First-principles data

Crystal & Space group & Theory & Net magnetic moment [μB per atom] \\
\hline
Ti$_3$NbCo$_8$Al$_4$ & Pm$\bar{3}$m, cubic & AM05 & 0.26 \\